1. clean InP(110) surface, reaction Bi (adatom) + P (top layer) → Bi (top layer) + P (adatom) (incorporation of an adatom), cell cross-section 1.47 nm² parallel to the surface: r2SCAN+rVV10 (remark: not checked against measurements) E_inc (negative = favorable) 0.58 eV